Simulation summary

Crystal & Symmetry & Functional & Result \\
\hline
La$_3$Au$_2$Ge$_2$ & C2/m & r²SCAN & mean imaginary dielectric constant ε₂ due to interband transitions at wavelengths of 800 to 2500 nm 25 \\
Ca$_2$Pd$_2$Pt & C2/c & r²SCAN & width of the hyperbolic region 0.00 eV; mean imaginary dielectric constant ε₂ due to interband transitions at wavelengths of 800 to 2500 nm 27 \\
NaCaMn2(HPO4)2(PO4) & C2/c & HSE & max abs(m) in Mn atomic spheres 4.28 μ_B \\
Rb$_3$CuHg$_2$Cl$_9$ & P$\bar{3}$m1 & r²SCAN+rVV10 & V/N 26 Å³/atom \\
Ca$_3$ZnIn$_3$Ge$_2$ & P$\bar{6}$2m & r²SCAN & reflectivity for light of wavelength 450 nm 60 %; reflectivity for light of wavelength 550 nm 62 %; reflectivity for light of wavelength 633 nm 62 %; reflectivity for light of wavelength 650 nm 61 % \\
HfFeRhGa & F$\bar{4}$3m & r²SCAN & average Bader charge of Hf 1.56 e; average Bader charge of Fe -0.39 e; average Bader charge of Rh -1.29 e; average Bader charge of Ga 0.11 e \\
BaPF & Cmcm & r²SCAN & barium 5d density of states at the Fermi energy per eV per barium atom 0.11; phosphorus 3p density of states at the Fermi energy per eV per phosphorus atom 0.39; fluorine 2p density of states at the Fermi energy per eV per fluorine atom 0.007 \\
silicon ditelluride (SiTe$_2$) & Ibam & r²SCAN+rVV10 shifted to the HSE06 gap & index of refraction along a at a wavelength of 589 nm 3.00; n$_b$(589 nm) 3.13; refractive index at 589 nm for light polarized along c 3.63 \\